binary-encounter-Bethe (BEB) theory on G0W0 levels//ωB97X-D3(BJ) gives gaseous AlH(NEtMe) (name: (ethylmethylamido)hydridoaluminium) (remark: not checked against measurements) an electron-impact ionization rate coefficient (Maxwellian electrons, kT = 2 eV) of 8.2e-16 m³/s, an electron-impact ionization rate coefficient (Maxwellian electrons, kT = 3 eV) of 5e-15 m³/s, an electron-impact ionization rate coefficient (Maxwellian electrons, kT = 5 eV) of 2.6e-14 m³/s and an electron-impact ionization rate coefficient (Maxwellian electrons, kT = 10 eV) of 1.2e-13 m³/s. HSE06-D3(BJ)//r2SCAN+rVV10 gives the etch step Cl2(g) → Cl (on 1 O) + Cl (on 1 Zn) (Cl2 breaking its Cl-Cl bond) on amorphous InGaZnO4 with no adsorbates or capping groups (1.16 nm² surface cell) (remark: not checked against measurements; one patch of a glass that a learned potential made; the molecule's bond ends only stretched, and its full parting wasn't followed) a reaction energy (from the separated reactants to the product) of -1.09 eV.